First-principles data

HSE06-D3//r²SCAN+rVV10 gives N$_2$H$_4$ on the Si$_{0.5}$Ge$_{0.5}$(100) surface bearing OH on Si and H on Ge of every dimer in the alternate-side configuration (coverage 0.82 × 10¹⁴ cm⁻², molecular state) (remark: not checked against measurements; one random arrangement of the alloy) an adsorption energy, negative when adsorption is favourable of -0.79 eV.
r²SCAN + defect scattering theory gives interstitial ruthenium in ruthenium silicide RuSi in Pm$\bar{3}$m, #221 (remark: not checked against measurements; a host atom left its site as it relaxed) a dρ_0/dc (c → 0) of 42.0 μΩ cm per at.%.
DD-PBE0 on HSE06 geometries predicts that a complex of aluminum replacing silicon and oxygen at an interstitial site in beta-Si$_3$N$_4$ (charge 0, spin 1/2, about C1 symmetry, nucleus: Si with 4 N at 1.72 to 1.74 Å, 3.07 Å from the atom with the most spin) has a spin density integrated over the atom's Voronoi cell of 0.001 electrons.
HSE06 hybrid DFT predicts that yttrium replacing indium in zinc indium gallium oxide ZnInGaO$_4$ in R3m, #160 (ordered cell, neutral defect) (remark: its small supercell probably lowers the symmetry) has an Y self-force constant along the softest principal axis of 8.8 eV/Å², an intermediate principal value of the onsite force-constant tensor Φ$_{ii}$ of the yttrium atom of 18.2 eV/Å² and an on-site IFC of Y (stiffest axis) of 18.4 eV/Å².
B2GP-PLYP-D3(BJ)//ωB97X-D3(BJ) gives the gas-phase DEA reaction GeClI + e⁻ → GeCl⁻ + I (remark: not checked against measurements) a minimum energy thermochemically required for the reaction at 0 K of 1.56 eV.
r2SCAN meta-GGA predicts that a Zn atom (bonded to 4 O; 3.58 Å from the defect) at interstitial H (charge -1; as a hydroxyl; nearest metals Zn at 2.4 Å, In at 2.5 Å, Zn at 2.6 Å, In at 2.6 Å and Zn at 2.8 Å) in a-In-Zn-O (cation ratio In:Zn = 1:3) (remark: such values missed their lab check; a learned potential made the glass; metals trap two of the electrons, and in HSE06 such forms are almost never as stable as charge +1; includes a lasting rearrangement of the glass) has a zinc-67 quadrupolar coupling C_Q of 44.8 MHz and a η (EFG) of 0.28.
scalar-relativistic r²SCAN predicts that a free pair of neutral zirconium and lutetium atoms (lowest-lying electronic state obtained) has an energy gap between the two lowest electronic configurations found at 0.9 Å of 0.74 eV, an energy gap between the two lowest electronic configurations found at 1 Å of 0.70 eV, an energy gap between the two lowest electronic configurations found at 1.1 Å of 0.34 eV, an energy gap between the two lowest electronic configurations found at 1.2 Å of 0.42 eV, an energy gap between the two lowest electronic configurations found at 1.3 Å of 0.57 eV and an energy gap between the two lowest electronic configurations found at 1.4 Å of 0.09 eV.
HSE06 on r²SCAN+rVV10 geometries predicts that cubic zinc-blende Al$_{0.75}$Sc$_{0.25}$N with 2.08% of the cations substituted by La (zero external stress, random alloy modelled by one Al$_{35}$Sc$_{12}$LaN$_{48}$ SQS) (remark: not checked against measurements) has a ΔE relative to wurtzite of 113.2 meV per formula unit.